Computed values

* Mg3SbN [Pm-3m, cubic]: r²SCAN density 4.23 g/cm³, energy above competing phases -37 meV/atom, cohesive energy 3.25 eV/atom
* Th2COTe [I-4m2, tetragonal]: r2SCAN+rVV10 density 9.30 g/cm³, energy above competing phases -34 meV/atom, cohesive energy 7.20 eV/atom